Simulation summary

Within PBEsol, In4SiGe3O14 [P1, no. 1] is found to have an elastic-constant Debye temperature T_D of 435.2 K.
Cs2PuBr3Cl3 [P1, no. 1] was studied in PBEsol, where its total magnetic moment per atom equals 0.44 μB/atom.
Within HISS, LaZr5Al4 [P4/mmm] is found to have a calculated energy gap of 0.00 eV.
Within r2SCAN, Ta3Nb3Ir2 [R32] (remark: doubtful: the average over energy may be far from the value at the Fermi level itself, and can even change the other way) is found to have a DOS within ~0.2 eV of E_F of 0.459 states/eV per atom.
CaAuGe [P-6m2] was studied in LDA (VWN), where its DOS within ~0.2 eV of E_F equals 0.340 states/eV per atom and its average band velocity magnitude at E_F equals 6.842 10⁵ m/s.
Within MACE-MPA-0 (machine-learned potential), Hf4N [Pm-3m, no. 221] is found to have an E_form of -0.74 eV atom⁻¹.
TiPtAuLi [I-4m2] (on the lattice of TiPtAuCu) was studied in AM05, where its average band velocity magnitude at E_F equals 2.099 10⁵ m/s.
Within r2SCAN, Ga3AlN3P [R3m, no. 160] (-1% biaxial strain in the (0001) plane) is found to have a unit-cell parameter a of 6.598 angstrom, a unit-cell parameter c of 8.268 angstrom, a mass density of 4.940 g/cm³, a mean nearest-neighbour (NN) spacing of 1.986 angstrom, a d_min(Ga–first shell) of 2.008 angstrom and a largest Ga–ligand distance in the first coordination shell of 2.194 angstrom.
Nb4AlSiN2 [P-6m2, no. 187] was studied in PBEsol, where its average volume per atom equals 13.5 Å^3/atom.
Within PBEsol, In5P3AsSb [R3m] (remark: without LO-TO splitting) is found to have a highest-frequency Γ mode without LO–TO splitting of 313 cm-1.
K2Li2TiSe4 [C222, no. 21] was studied in B3LYP, where its calculated E_g^dir equals 3.076 eV.
Rb2Zn2H4ClF [I4/mmm, no. 139] was studied in rVV10, where its elastic stiffness constant C44 equals 22.31 GPa, its VRH Poisson's ratio equals 0.312, its longitudinal sound velocity v_l (polycrystalline) equals 4.223 km/s, its transverse sound velocity v_t of the polycrystalline aggregate equals 2.207 km/s and its elastic-constant Debye temperature T_D equals 292.8 K.